DFT results

DFT-PBEsol predicts that a neutral Au-on-Cu antisite in Au4Cu (space group C2/m) (30-atom cell) has a density of states N(E) averaged over approximately E_F ± 0.4 eV of 0.284 states/eV per atom.